Computed values

r2SCAN+U gives Fe7Ba2O18 (No. 2) a main component Vzz of the EFG tensor at Ba of -3.41 ×10²¹ V/m², a Ba quadrupolar asymmetry parameter ηQ of 0.51, a magnitude of the Ba quadrupole coupling constant of 19.5 MHz and a maximum barium nuclear quadrupole resonance (NQR) frequency of 10.2 MHz.
r2SCAN+rVV10 predicts that CeRbSiS4 (No. 4) has a main component Vzz of the EFG tensor at Rb of 2.63 ×10²¹ V/m², a Rb quadrupolar asymmetry parameter ηQ of 0.46, a magnitude of the Rb quadrupole coupling constant of 8.48 MHz, a maximum rubidium nuclear quadrupole resonance (NQR) frequency of 4.39 MHz, a main component Vzz of the EFG tensor at Si of -1.09 ×10²¹ V/m² and a Si quadrupolar asymmetry parameter ηQ of 0.43.
r2SCAN+U gives Mn4Rb3F12 (No. 229) a main component Vzz of the EFG tensor at Rb of 0.52 ×10²¹ V/m², a Rb quadrupolar asymmetry parameter ηQ of 0.00, a magnitude of the Rb quadrupole coupling constant of 1.66 MHz, a maximum rubidium nuclear quadrupole resonance (NQR) frequency of 0.831 MHz, a main component Vzz of the EFG tensor at Mn of 0.50 ×10²¹ V/m² and a Mn quadrupolar asymmetry parameter ηQ of 0.00.
DFT-r2SCAN gives La2Ni4PtGe3 (P-4m2) a main component Vzz of the EFG tensor at La of 1.66 ×10²¹ V/m², a La quadrupolar asymmetry parameter ηQ of 0.70, a magnitude of the La quadrupole coupling constant of 8.29 MHz and a maximum lanthanum nuclear quadrupole resonance (NQR) frequency of 1.68 MHz.
r2SCAN+rVV10 gives NpYRb2Se4 (No. 10) a main component Vzz of the EFG tensor at Y of 1.47 ×10²¹ V/m² and an Y quadrupolar asymmetry parameter ηQ of 0.01.
DFT-r2SCAN predicts that CoPtSn4 (R-3m) has a main component Vzz of the EFG tensor at Co of -0.50 ×10²¹ V/m², a Co quadrupolar asymmetry parameter ηQ of 0.00, a magnitude of the Co quadrupole coupling constant of 5.11 MHz and a maximum cobalt nuclear quadrupole resonance (NQR) frequency of 1.10 MHz.
r2SCAN+rVV10 predicts that Fr3TlAs2 (Ibam) has a main component Vzz of the EFG tensor at Tl of -3.09 ×10²¹ V/m², a Tl quadrupolar asymmetry parameter ηQ of 0.61, a main component Vzz of the EFG tensor at As of -21.0 ×10²¹ V/m², an As quadrupolar asymmetry parameter ηQ of 0.23, a magnitude of the As quadrupole coupling constant of 158 MHz and a maximum arsenic nuclear quadrupole resonance (NQR) frequency of 79.6 MHz.
DFT-r2SCAN gives Zr4InSiC2 (P-6m2) a main component Vzz of the EFG tensor at In of -25.9 ×10²¹ V/m², an In quadrupolar asymmetry parameter ηQ of 0.00, a magnitude of the In quadrupole coupling constant of 483 MHz, a maximum indium nuclear quadrupole resonance (NQR) frequency of 80.5 MHz, a main component Vzz of the EFG tensor at Si of -8.89 ×10²¹ V/m² and a Si quadrupolar asymmetry parameter ηQ of 0.00.
r2SCAN+U gives UIn2RbBr6 (No. 146) a main component Vzz of the EFG tensor at Rb of 1.95 ×10²¹ V/m², a Rb quadrupolar asymmetry parameter ηQ of 0.00, a magnitude of the Rb quadrupole coupling constant of 6.29 MHz and a maximum rubidium nuclear quadrupole resonance (NQR) frequency of 3.14 MHz.
DFT-r2SCAN gives potassium nitrite (No. 14) a main component Vzz of the EFG tensor at K of -0.77 ×10²¹ V/m², a K quadrupolar asymmetry parameter ηQ of 0.97, a magnitude of the K quadrupole coupling constant of 1.13 MHz, a maximum potassium nuclear quadrupole resonance (NQR) frequency of 0.646 MHz, a main component Vzz of the EFG tensor at N of -12.0 ×10²¹ V/m² and a N quadrupolar asymmetry parameter ηQ of 0.34.
r2SCAN+rVV10 predicts that SnBaAs (No. 129) has a main component Vzz of the EFG tensor at As of 15.8 ×10²¹ V/m², an As quadrupolar asymmetry parameter ηQ of 0.00, a magnitude of the As quadrupole coupling constant of 118 MHz and a maximum arsenic nuclear quadrupole resonance (NQR) frequency of 59.2 MHz.
DFT-r2SCAN predicts that Ni3Co2Ti4 (No. 12) has a main component Vzz of the EFG tensor at Co of -1.72 ×10²¹ V/m², a Co quadrupolar asymmetry parameter ηQ of 0.30, a magnitude of the Co quadrupole coupling constant of 17.5 MHz and a maximum cobalt nuclear quadrupole resonance (NQR) frequency of 3.71 MHz.